Calculated properties

Formula & Case & Method & Remark & Result \\
\hline
substitutional Mn on the Ru site of the Σ9(221)[1-10] symmetric tilt grain boundary in CsCl-type RuAl & number of solute atoms per unit GB area = 1.25 nm⁻² & GGA-PBEsol & - & Mn impurity moment 3.05 Bohr magnetons \\
α-quartz SiO2(10-10) with 7.6 vicinal silanols per nm² & surface O atom (bonded to H and Si, and to Al of the adsorbate; donating an H bond to O; level with the adsorbate-free surface's top heavy atom) beside intact adsorbed AlMe3, coverage 0.76 per nm² & PBEsol ΔSCF on r²SCAN+rVV10 geometries & its lab check passed, but had no case like this & binding energy Eb of the oxygen 1s level with respect to the vacuum level of the surface without adsorbates (calibrated to one measured line) 538.80 eV; O 1s CLS relative to the substrate component 0.72 eV \\
Si3H8 adsorbed on Si-terminated tetragonal MoSi2(112) precovered with 3.6 (Cp) per nm² & 1.65 nm² cell & rev-vdW-DF2 & this method missed its lab check on clean surfaces; the search may have missed a lower arrangement of the layer; the clean surface's cell may differ in width & weakening of adsorption relative to the clean surface (positive if weaker) 0.13 eV \\
amorphous oxide of In and Zn in the atomic ratio 1:2 & Zn atom (with a share of the trapped electrons; neighbours O at 1.96, 1.99 and 2.08 Å; nearest metal Zn at 2.44 Å; 1.65 Å from the defect) at an O vacancy (charge 0; the missing O was bonded to 3 Zn; nearest metals Zn at 1.5 Å, Zn at 1.7 Å, Zn at 1.7 Å, Zn at 2.9 Å and Zn at 3.2 Å) & r²SCAN & not checked against measurements; a learned potential made the glass; with the core hole its sign may differ & initial-state chemical shift of the Zn 1s binding energy from its mean in the defect-free film 0.80 eV; defect-induced initial-state shift in the Zn 1s binding energy of the same atom 0.88 eV \\
gaseous SiMe3(NEtMe) & name: (ethylmethylamino)trimethylsilane & G0W0@ωB97X-D3(BJ)//ωB97X-D3(BJ) & - & IE of occupied level 13, numbered from the top with degenerate levels merged 19.6 eV \\
amorphous oxide of In and Ga in the atomic ratio 1:2 & In atom (with a share of the trapped electrons; neighbours O at 2.17 and 2.18 Å; nearest metal In at 3.08 Å; 2.49 Å from the defect) at an O vacancy holding one H (charge -1; as H on metal; the missing O was bonded to 2 In and 1 Ga; nearest metals Ga at 1.6 Å, In at 2.4 Å, In at 2.5 Å, Ga at 3.2 Å and Ga at 3.4 Å) & HSE06 on r²SCAN geometries & such values missed their lab check, which had only other elements; a learned potential made the glass; metals trap two of the electrons, and in HSE06 such forms are almost never as stable as charge +1; includes a lasting rearrangement of the glass; the sign means little, as η is near 1 & ¹¹⁵In C_Q 402 MHz; asymmetry parameter of the nuclear quadrupole interaction 0.86 \\
hydroxylated α-Al2O3(0001), with 15.3 bridging OH per nm² & band of the O-H stretch of hydrogen-bonded OH bonded to two Al (the higher in wavenumber of 2 such; one mode per cell) at the reacting site before the step O-H* + O-HfCl3* → (O)2HfCl2* + HCl (earlier: HfCl4 binds at O-H and loses Cl as HCl), 1.4 nm² cell & r²SCAN+rVV10 & - & average length of the stretching bonds 0.964 Å; axial component of the bond's Cartesian interatomic force constant 47.2 eV/Å²; H-bond length d(H···Cl) 2.24 Å \\
Al(CH3CH(CH2)CH3)3 adsorbed on Al/Sc-terminated Al3Sc(111) precovered with 2.0 acac per nm² & 2.03 nm² cell, acac: acetylacetonate & RPBE//rev-vdW-DF2 & the same calculation in rev-vdW-DF2 missed its lab check on clean surfaces & surface binding energy of the adsorbate, Eb (negative if bound) 2.11 eV \\
single oxygen vacancy with an added NH unit near the amorphous SiO2/amorphous InGaZnO4 heterointerface & 0.7 Å into the a-InGaZnO4 from interface 2 & HSE06 & one site in one model; the passivant doesn't stay bonded at the defect; this method missed its lab check & isotropic HFCC (14N) of the atom with the largest spin population, charge state +1 37.6 MHz \\
rutile-based superlattice of TiO2 and SnO2 layered parallel to the (101) plane & 1 and 3 cation planes in turn, stress-free, space group Pc, the ideal rutile cell's axes, single domain at 0 K and fixed strain & r²SCAN+rVV10 with PBEsol's Born charges and ε∞ & this method missed its lab check; undoped rutile TiO2 comes out much too soft & mean static dielectric constant ε0 24.2; cross-plane static dielectric constant κ 14.5; static dielectric tensor component εaa 23.0; static permittivity εb 32.6; static permittivity parallel to the c axis 16.8 \\
clean CoSi2(111) surface with Si–Co–Si trilayer termination & Ru atom (bonded to 4 O, and to Co of the surface) of intact adsorbed RuO4, surface coverage 0.91 nm⁻² & r²SCAN on r²SCAN+rVV10 geometries & partly dissociated, with a bond stretched by over 18%; may be in another magnetic state; at best metastable, as a reacted form is lower; a bond of the surface opens & ground-state Bader charge of Ru 1.24 e; net Bader charge of the core-ionized ruthenium atom, core-hole charge included 0.85 e; change in adsorbate Bader electron population from the ground state to the core-hole state (overestimates electron transfer) 1.21 \\
bare (110) face of W & one impact of a neutral 35 eV Ar atom, impact along the surface normal, aimed at 0.1 Å from the centre of the broadest gap between the top-lying atoms, b = 1.57 Å and b = 1.73 Å relative to two top W atoms, slab at 0 K, at the peak of the force on the projectile & RPBE on r²SCAN geometries & not checked against measurements; one trajectory, not a mean & potential energy relative to the slab at rest and the projectile at infinity 17.09 eV \\